Calculated properties

Crystal; Space group; Case; Theory; Remark; Result
pristine Mo(110); -; "surface Mo atom (bonded to 10 Mo, and to 2 Cl of the adsorbate; 0.1 Å above the adsorbate-free surface's top heavy atom) beside reacted WCl6 (split into Cl2W (on Mo) and 4 × Cl (on Mo)), adsorbed at an areal density of 0.89/nm²"; r2SCAN+rVV10; other products may be lower; "minimum Mo–Mo bond length 2.63 Å; maximum bond distance r_max(Mo–Mo) 3.18 Å; shortest Mo–Cl_ads bond distance 2.60 Å; maximum bond length r_max(Mo–Cl_ads) 2.61 Å"
zinc blende indium phosphide; F-43m; Zr-on-In substitution, lowest-energy configuration for each charge state; DFT-r2SCAN; -; "relaxation volume in charge state +1 with the Fermi level at the valence band maximum 3.8 Å³; defect relaxation volume in charge state +1 at E_F = E_CBM 17.5 Å³; slope of defect formation energy vs. (001) biaxial tensile strain, charge state +1, Fermi level at VBM -15 meV/%; strain derivative of the defect formation energy under uniaxial tension along [110], charge state +1, Fermi level at the VBM -7 meV/%"
gold; Fm-3m; Al replacing Au at the coherent twin interface with (111) twin plane, bulk site taken as the zero of energy; PBEsol on rescaled r2SCAN geometries (VASP); not checked against measurements; "E_site at d = 0.0 Å from the fault center (hexagonal layer) -0.025 eV; E_seg (cubic stacking, 2.4 Å from the fault midplane) -0.019 eV"
amorphous In-Ga-Zn oxide (In:Ga:Zn = 1:3:6); -; "O atom (bonded to 3 Ga; 3.98 Å from the defect) at an O vacancy holding two H (charge +2; as one H on metal and a hydroxyl; the missing O was bonded to 4 Zn; nearest metals Zn at 1.8 Å, Zn at 2.1 Å, Zn at 2.7 Å, Zn at 2.9 Å and Ga at 3.5 Å)"; DFT-r2SCAN; "such values missed their lab check; a learned potential made the glass"; "oxygen-17 quadrupolar coupling C_Q 5.39 MHz; asymmetry η_Q of the quadrupole coupling tensor 0.33"
Se-site substitutional CH in a single layer of GaSe in vacuum; -; -; dielectric-dependent range-separated hybrid r2SCAN; -; "stable charge state at midgap Fermi level -1 e; largest stable q (signed) 1 e; most negative stable charge state -1 e"
HfO2; Pca21; Ti on Hf's site next to a vacancy of O, charge -2, spin 1, on the O site with 4 Hf at a mean 2.18 Å, about C1 symmetry, nucleus: Hf with 6 O at 2.06 to 2.32 Å, 3.32 Å from the atom with the most spin; r2SCAN on HSE06 geometries; the electron may be partly the host's own; site spin magnetisation (Voronoi-cell integration) 0.041 electrons
iPrOH adsorbed on GaN(0001), with NH2 on three in four of the top Ga atoms and NH3 on the rest; -; molecularly adsorbed at 0.95 per nm²; HSE06-D3//r2SCAN+rVV10; "not checked against measurements; the slab has an unscreened polarization field"; adsorption energy (negative if bound) -0.50 eV
amorphous Ga2O3; -; "Ga atom (neighbours O at 1.84, 1.84 and 1.94 Å; H at 1.54 Å; nearest metal Ga at 2.92 Å; 1.54 Å from the defect) at an O vacancy with one H 3.0 Å away (charge -1; as H on metal; the missing O was bonded to 3 Ga; the metals nearest to the vacant site are Ga at 1.5 Å, Ga at 1.8 Å, Ga at 2.3 Å, Ga at 3.2 Å and Ga at 3.5 Å)"; HSE06 ΔSCF on r2SCAN geometries; "not checked against measurements; a learned potential made the glass; metals trap two of the electrons; without the cell's charged background, about 0.2 eV higher per unit of positive charge"; Ga 2p chemical shift in binding energy, referenced to the average of all Ga sites in the defect-free film -0.86 eV